Computed values

| Crystal | Symmetry | Method | Energy of mixing from Cu2HgGeS4 and Ag2HgGeS4 in the I-42m structure [meV/atom] |
|---|---|---|---|
| CuAgHgGeS4 | #82 | MS2 | 0.760 |